Simulation summary

PBE0 predicts that wurtzite zinc selenide (ε_[112̄0] = +0.5%, uniaxial) has a theoretical band gap of 3.08 eV. Measurements on unstrained ZnSe (wurtzite, P63mc) find a band gap of 2.8 eV (300 K, direct).